Calculated properties

amorphous InGaZnO4 (cooled at 270 K/ps), Ga atom (neighbours O at 1.85, 1.91, 1.96 and 2.06 Å; H at 1.67 Å; nearest metal Zn at 3.05 Å; 1.67 Å from the defect) at interstitial H (charge -1; as H on metal; nearest metals Ga at 1.7 Å, In at 2.3 Å, Ga at 2.5 Å, Ga at 2.6 Å and Zn at 3.1 Å); HSE06 ΔSCF on r²SCAN geometries (remark: not checked against measurements; a learned potential made the glass; usually not the lowest form at this charge; without the cell's charged background, about 0.2 eV higher per unit of positive charge); Ga 2p XPS binding energy shift vs. the mean over Ga atoms in the defect-free film: -0.65 eV
α-quartz SiO2(0001) with 9.7 geminal silanols per nm², ordered monolayer of the aminosilane C14H16F17NSi (O-H* + R-SiMe2(NMe2) → O-SiMe2R* + HNMe2, R = 1H,1H,2H,2H-perfluorodecyl), 1.95 molecules per nm², 2 per cell; rev-vdW-DF2 (remark: this kind of calculation missed its lab check; such changes were mostly too negative); ΔWF upon coating (vacuum-level offset, band bending not included): -0.22 eV